| Formula | System | Theory | Remark | Change in adsorption energy from the clean surface (positive if weaker) [eV] |
|---|---|---|---|---|
| SiH3N(CH3)2 on the Si-terminated tetragonal MoSi2(112) surface at an initial Mo coverage of 19.4 atoms/nm² | 1.24 nm² cell | RPBE//rev-vdW-DF2 | the same calculation in rev-vdW-DF2 missed its lab check on clean surfaces; the surface itself rearranges; the layer rearranges into a lower form than its reference; an adsorbed state may be short-lived; it may split as it lands; it binds differently on the clean surface | -2.49 |
| SiH3CH3 coadsorbed with a pre-existing C6H6 adlayer (1.7 per nm²) on Si-terminated C54-TiSi2(111) | 1.82 nm² cell | rev-vdW-DF2 | this method missed its lab check on clean surfaces; an adsorbed state may be short-lived; the clean surface's cell may differ in width; it binds differently on the clean surface | -0.06 |